Calculated properties

Task: estimate the r²SCAN result for YVSi (space group P4/nmm).
Answer: resistivity–mean free path product along the worst axis 53.4 ×10⁻¹⁶ Ω m² and transport spin polarization 33 %

Task: estimate the r²SCAN result for orthorhombic NiRh14Ir (space group No. 38).
Answer: formation energy per atom 0.0 eV per atom

Task: estimate the r²SCAN result for monoclinic Ca2AgTaO6 (space group No. 11).
Answer: calculated band gap E_g 0.8 eV

Q: What does r²SCAN give for orthorhombic ordered Sr0.5Ca0.5Ir (space group No. 38)?
A: The L* is 68, the CIE a* is -5, the CIE 1976 b* coordinate is -1 and the CIELAB chroma C* is 5.

Task: estimate the r²SCAN shifted to the HSE06 gap result for ScNpMoO6 (space group P42nm).
Answer: index of refraction at 589 nm for light polarized perpendicular to the c-axis 3.34 and c-axis refractive index at 589 nm 3.48

Q: What does r²SCAN+rVV10 give for triclinic C15H16N4O (space group No. 2)?
A: The mean Bader charge on carbon atoms is 0.21 e, the mean Bader charge on hydrogen atoms is 0.07 e, the mean Bader charge on oxygen atoms is -1.24 e and the mean Bader charge on nitrogen atoms is -0.76 e.

Task: estimate the r²SCAN result for Ti2Fe2Rh2GaAl (space group P-4m2).
Answer: Pugh's ratio B/G 1.67, longitudinal acoustic velocity 6.88 km s⁻¹, transverse sound velocity 3.97 km s⁻¹, average sound velocity 4.41 km s⁻¹, T_D 559 K and κ_min 1.5 W/(m·K)

Q: What does r²SCAN+U+rVV10 give for CsKVBr6 (space group Cm)?
A: The magnetization is 0.041 T.